OZn, vacancy–Cu defect pair (VO–CuZn), charge 0, spin 1/2, about Cs symmetry, nucleus: O with 1 Cu at 1.91 Å and 3 Zn at 2.00 Å, 1.91 Å from the atom with the most spin; HSE06 (remark: this charge is never the stable one); smallest-magnitude principal value of the ¹⁷O hyperfine tensor -23.6 MHz; ¹⁷O A-tensor eigenvalue of intermediate magnitude -23.8 MHz; largest-magnitude principal value of the ¹⁷O hyperfine tensor -80.8 MHz; core-polarisation term of the isotropic ¹⁷O HFCC 15.3 MHz
MgO, vacancy–N defect pair (VO–NO), charge 0, spin 1/2, about C2v symmetry, nucleus: O with 6 Mg at 2.08 to 2.14 Å, 2.08 Å from the atom with the most spin, mean of 2 alike; HSE06; smallest-magnitude principal value of the ¹⁷O hyperfine tensor -11.8 MHz; ¹⁷O A-tensor eigenvalue of intermediate magnitude -11.9 MHz; largest-magnitude principal value of the ¹⁷O hyperfine tensor -20.2 MHz; core-polarisation term of the isotropic ¹⁷O HFCC 1.97 MHz
HfSiO4 (space group I41/amd), Cu on Hf's site, charge -1, spin 1, about C2v symmetry, nucleus: O with 1 Si at 1.62 Å, 1 Cu at 2.18 Å and 1 Hf at 2.19 Å, 2.18 Å from the atom with the most spin, mean of 2 alike; HSE06; smallest-magnitude principal value of the ¹⁷O hyperfine tensor -18.9 MHz; ¹⁷O A-tensor eigenvalue of intermediate magnitude -19.4 MHz; largest-magnitude principal value of the ¹⁷O hyperfine tensor -35.5 MHz; core-polarisation term of the isotropic ¹⁷O HFCC 4.03 MHz
m-HfO2, Cu–La defect pair (Cu_{i}–La_{Hf}), charge +1, spin 1/2, about C1 symmetry, nucleus: O with 1 Cu at 1.91 Å, 2 Hf at 2.06 to 2.17 Å and 1 La at 2.34 Å, 1.91 Å from the atom with the most spin; HSE06; smallest-magnitude principal value of the ¹⁷O hyperfine tensor -23.6 MHz; ¹⁷O A-tensor eigenvalue of intermediate magnitude -23.8 MHz; largest-magnitude principal value of the ¹⁷O hyperfine tensor -70.7 MHz; core-polarisation term of the isotropic ¹⁷O HFCC 12.4 MHz